Calculated properties

DFT (r2SCAN) run on tetragonal AlLaZnIn2 (space group I-4m2, no. 119) finished: resistivity times mean free path, ρλ (along c) = 36.52 10⁻¹⁶ Ω m²
DFT (r2SCAN) run on TiRh2Li (space group P4/mmm) (remark: doubtful) finished: resistivity times mean free path, ρλ (along c) = 9.147 10⁻¹⁶ Ω m²
DFT-PBEsol run on CaLaIr (space group I4mm) finished: resistivity times mean free path, ρλ (along c) = 63.16 10⁻¹⁶ Ω m², Poisson's ratio (Hill average) = 0.305, longitudinal speed of sound in a polycrystal = 2.951 km/s, transverse speed of sound in a polycrystal = 1.564 km/s, elastic Debye temperature = 172.1 K
DFT (r2SCAN) run on rhombohedral Ta2PtAl3 (space group R-3m, no. 166) finished: resistivity times mean free path, ρλ (along c) = 15.10 10⁻¹⁶ Ω m²
DFT-PBEsol run on CaCo2Ge2 (space group I4/mmm) finished: resistivity times mean free path, ρλ (along c) = 13.21 10⁻¹⁶ Ω m²
DFT (r2SCAN) run on tetragonal BaMgPtGe2 (space group I-4m2, no. 119) finished: resistivity times mean free path, ρλ (along c) = 23.52 10⁻¹⁶ Ω m²
DFT (r2SCAN) run on tetragonal CaIr2SiGe (space group I4mm, no. 107) finished: resistivity times mean free path, ρλ (along c) = 14.69 10⁻¹⁶ Ω m²
DFT (r2SCAN) run on BaAu (space group P63/mmc) finished: resistivity times mean free path, ρλ (along c) = 12.19 10⁻¹⁶ Ω m²
DFT (r2SCAN) run on HfCo2B2 (space group I4/mmm) finished: resistivity times mean free path, ρλ (along c) = 6.111 10⁻¹⁶ Ω m²
DFT (r2SCAN) run on tetragonal V2Pd (space group P4/nmm, no. 129) finished: resistivity times mean free path, ρλ (along c) = 23.14 10⁻¹⁶ Ω m²
DFT (r2SCAN) run on trigonal Zn2Si (space group P-3m1, no. 164) (remark: doubtful) finished: resistivity times mean free path, ρλ (along c) = 5.537 10⁻¹⁶ Ω m²
DFT (r2SCAN) run on rhombohedral Ca2PtRh3 (space group R-3m, no. 166) finished: resistivity times mean free path, ρλ (along c) = 12.07 10⁻¹⁶ Ω m²
DFT (r2SCAN) run on YScGa (space group P4/nmm), on the lattice of YScSn finished: resistivity times mean free path, ρλ (along c) = 31.93 10⁻¹⁶ Ω m²
DFT (r2SCAN) run on tetragonal LaAgZnGa2 (space group I-4m2, no. 119) finished: resistivity times mean free path, ρλ (along c) = 11.46 10⁻¹⁶ Ω m²
DFT-PBEsol run on PtAl4Sn (space group P4/mmm) finished: resistivity times mean free path, ρλ (along c) = 15.40 10⁻¹⁶ Ω m²
DFT (r2SCAN) run on tetragonal TiCuGe (space group P4/nmm, no. 129), using the ZrCuGe cell parameters finished: resistivity times mean free path, ρλ (along c) = 13.68 10⁻¹⁶ Ω m²
DFT (r2SCAN) run on LaYCu2Ga2 (space group P-3m1) finished: resistivity times mean free path, ρλ (along c) = 16.57 10⁻¹⁶ Ω m²
DFT-PBEsol run on tetragonal ZrHfSn (space group P4/nmm, no. 129) finished: resistivity times mean free path, ρλ (along c) = 38.70 10⁻¹⁶ Ω m²
DFT (r2SCAN) run on rhombohedral Al2B (space group R-3m, no. 166) finished: resistivity times mean free path, ρλ (along c) = 7.537 10⁻¹⁶ Ω m²
DFT (r2SCAN) run on hexagonal SrNi3Si2 (space group P6/mmm, no. 191) finished: resistivity times mean free path, ρλ (along c) = 7.282 10⁻¹⁶ Ω m²
DFT-PBEsol run on tetragonal Zn4Si (space group I-42m, no. 121) finished: resistivity times mean free path, ρλ (along c) = 9.711 10⁻¹⁶ Ω m²
DFT (r2SCAN) run on hexagonal TiRhGa (space group P6_3/mmc, no. 194) finished: resistivity times mean free path, ρλ (along c) = 7.904 10⁻¹⁶ Ω m²
DFT (r2SCAN) run on Sc2HfN3 (space group P-3m1) (remark: doubtful: two programs disagree under PBEsol) finished: resistivity times mean free path, ρλ (along c) = 20.04 10⁻¹⁶ Ω m²
DFT (r2SCAN) run on tetragonal Ti3Au (space group I4/mmm, no. 139) finished: resistivity times mean free path, ρλ (along c) = 14.36 10⁻¹⁶ Ω m²